First-principles data

Cd$_3$Be$_2$S$_4$Te(100) surface (I$\bar{4}$m2), 7.7 Å thick | PBE+D3(BJ) | ionisation energy: 4.38 eV
GaAl$_3$Sr$_4$Ge$_4$ (P$\bar{6}$m2) | PBEsol+D3(BJ) (remark: doubtful: it includes the strain energy of another functional's geometry) | formation enthalpy: -0.52 eV per atom
H2ZnO2 (P-3m1), sheet, 2 layers | HSE06@PBE | electron affinity: 1.17 eV
α-Si$_3$N$_4$, B replacing Si (B$_{\mathrm{Si}}$) (site 2 of 2), 1 out of 12 | WC (remark: doubtful) | M$_{tot}$ per cell: 0.452 μ_B | maximum local spin moment: 0.075 μ_B